Computed values

Calculations on ordered MgS0.8Se0.2(100) (No. 139) (7.4 Å film) with SG4 yield an ionization energy of 4.54 eV.

Calculations on YPd4Ga8 (No. 139) with DFT-PBEsol yield a density of states within about 0.4 eV of the Fermi level of 0.321 states/eV per atom, a shear modulus (Hill average) of 48.15 GPa, a Young's modulus (Hill average) of 127.7 GPa, an elastic constant C11 of 192.5 GPa, an elastic constant C12 of 99.30 GPa and an elastic constant C13 of 78.95 GPa.

With hybrid DFT (HSE06), we obtain for Ni on the Co site (NiCo) in UCoGa5 (No. 123) (1 in 4) a density of states within about 0.4 eV of the Fermi level of 0.442 states/eV per atom.

Calculations on ordered Mg0.2Zn0.8Se0.2Te0.1S0.7 (No. 6) with DFT (r2SCAN) yield a mean electron mass of 0.19 m_e.

Calculations on a neutral Zr-on-Te antisite in a sheet of ZrTe (36-atom cell) with DFT-PBEsol (remark: doubtful) yield a net spin moment of the cell of 0.427 μB and a largest spin moment on one atom of 0.040 μB.

Calculations on MgFe6P4 (No. 187) with TM (remark: doubtful: the average over energy may be far from the value at the Fermi level itself, and can even change the other way) yield a density of states within about 0.4 eV of the Fermi level of 0.917 states/eV per atom.

With r²SCAN+SOC, we obtain for Ta on the Ti site (TaTi) in TiNb6Ga (No. 38) (1 in 4) a density of states within about 0.4 eV of the Fermi level of 0.983 states/eV per atom.

With HISS+SOC, we obtain for a sheet of Sr2ZnO2I2 (I4/mmm) (1 layer) a mean electron mass of 0.45 m_e.

With SOGGA11, we obtain for Mo on the Ti site (MoTi) (6-fold site) in Ti2Ni (No. 227) (1 in 16) a density of states within about 0.4 eV of the Fermi level of 1.520 states/eV per atom.

Calculations on Cd2HgTe3 (No. 9) with hybrid DFT (HSE06) yield an energy of formation of -0.48 eV/atom.

Calculations on BaGa2Ge2 (No. 63) with DFT (r2SCAN) yield a density of states within about 0.4 eV of the Fermi level of 0.146 states/eV per atom.

With optB88-vdW, we obtain for a two-dimensional structure of TaSe2 (No. 166) (2 layers) a density of states within about 0.2 eV of the Fermi level of 0.625 states/eV per atom.

With hybrid DFT (HSE06), we obtain for ordered Ba0.75Sr0.25Se0.25Te0.75 (No. 38) a hole mass (harmonic mean over directions) of 0.408 m_e and an energy of mixing from Ba4SeTe3 and Sr4SeTe3 in the Cmmm structure of 12.68 meV/atom.

With hybrid DFT (HSE06), we obtain for ordered BeSe0.5Te0.5(110) (No. 122) (11.4 Å film) a calculated smallest direct gap of 3.319 eV.

With r²SCAN+D3(BJ), we obtain for a sheet of Bi2O2BrI (P4mm) (1 layer) a mean distance to the nearest neighbour of 2.646 Å, a height between the outermost atoms of 5.931 Å and a lattice constant a of 3.944 Å.

With r²SCAN+D3(BJ), we obtain for Cd on the In site (CdIn) (6-fold site) in Ba2In2O5 (No. 25) (25% Cd) a calculated gap between filled and empty levels of 0.000 eV.

With DFT (r2SCAN), we obtain for Ga on the Ge site (GaGe) in Ca2Cu3Ge (No. 194) (1 in 6) a substitution energy of 0.19 eV.

With DFT (r2SCAN), we obtain for Ba6Sr8Ni(0001) (No. 148) (13.9 Å film) a mean distance to the nearest neighbour of 3.682 Å, a distance between the film's outermost nuclei of 10.69 Å and a shortest distance between two atoms of 2.926 Å.

With DFT-PBEsol, we obtain for PbGe3O8 (P2) (remark: doubtful) a hole mass (harmonic mean over directions) of 2.519 m_e.

Calculations on the (001) surface of Pt6AuCu5 (Immm) (11.6 Å film) with r²SCAN+SOC (remark: doubtful) yield a density of states within about 0.2 eV of the Fermi level of 0.883 states/eV per atom.

Calculations on the (100) surface of FeCo4Ni8 (C2/m) (3.9 Å film) with DFT-PBEsol yield a surface energy of 2.92 J/m2.

Calculations on Rh substituting for Zn in Cu2ZnSnS4 (I-4) (1 in 4) with DFT (r2SCAN) (remark: doubtful) yield a net spin moment of the cell of 0.333 μB and a largest spin moment on one atom of 0.212 μB.

Calculations on Hf2ZnSi (No. 11) with DFT (r2SCAN) yield a lattice constant a of 5.325 Å, a lattice constant b of 3.709 Å, a lattice constant c of 7.593 Å, a density of 10.60 g/cm³, a mean distance to the nearest neighbour of 2.576 Å and a β of the conventional cell of 109.9 °.

With DFT (r2SCAN), we obtain for Sn substituting for Bi (site 1 of 3) in HfZr3Bi4 (Pmmn) (1 in 16) a lattice constant a of 5.627 Å, a lattice constant b of 11.25 Å, a lattice constant c of 6.450 Å, a mean distance from the doped site to its 10 nearest neighbours of 3.252 Å and a change in volume per atom of -1.321 %.

Calculations on LaSc5Rh4(101) (No. 123) (12.6 Å film) with optB88-vdW yield a work function of 3.73 eV.

With DFT (r2SCAN), we obtain for Sn on the Al site (SnAl) in Fe7Al4Ge6 (No. 229) (1 in 8) (remark: doubtful) a density of states within about 0.4 eV of the Fermi level of 0.399 states/eV per atom, a spin polarisation near the Fermi level of -54.50 %, a net spin moment of the cell of 17.93 μB and a largest spin moment on one atom of 1.947 μB.

With DFT (LDA), we obtain for cubic SnTe(11-20) (4.4 Å film) a calculated band gap of 0.56 eV. Experiment gives bulk SnTe (rock-salt, Fm-3m) a band gap of 0.3 eV (0 K, direct).

Calculations on a neutral La vacancy (13-fold site) in CaLa2Zn (P4mm) (32-atom cell) with DFT-PBEsol yield a density of states within about 0.4 eV of the Fermi level of 1.123 states/eV per atom.

Calculations on a neutral missing Fe atom (VFe) in Fe3GaSn2 (No. 191) (36-atom cell, from the pure elements) with PET-OMat-S+D3(BJ) (machine-learned potential) yield a defect formation energy of 1.10 eV.

Calculations on SrAu4ZnIn(100) (No. 119) (7.1 Å film) with HISS (remark: doubtful: it includes the strain energy of another functional's geometry) yield a surface energy of 0.82 J/m2.

With r²SCAN+rVV10+SOC, we obtain for neutral interstitial Ba (Ba_i) in Ba2TiNbO6 (No. 225) (30-atom cell) a density of states within about 0.4 eV of the Fermi level of 0.240 states/eV per atom.

Calculations on neutral Al on the Ru site (AlRu) (8-fold site) in Ru3CuAl4 (No. 47) (32-atom cell) with DFT (r2SCAN) yield a density of states within about 0.4 eV of the Fermi level of 0.296 states/eV per atom.